{"compound": "Ag2CdSiTeSe3", "space_group": "P1", "method": "r2SCANh", "calculated minimum direct band gap [eV]": 1.74, "calculated band gap with SOC [eV]": 1.64, "density [g/cc]": 5.52, "energy above the convex hull of competing phases [meV per atom]": 33}
{"compound": "Ta2Ba5O10", "space_group": "Cmc21, orthorhombic", "method": "r2SCANh", "total magnetic moment per atom [Bohr magnetons per atom]": 0.0}
{"compound": "GaFe3Ge2", "space_group": "P6/mmm, hexagonal", "method": "r2SCAN, from the Fermi surface", "⟨ωp⟩ [eV]": 2.55}
{"compound": "Ga3Ni2La3", "space_group": "Cmcm, orthorhombic", "method": "r²SCAN", "total magnetic moment per atom [Bohr magnetons per atom]": 0.0}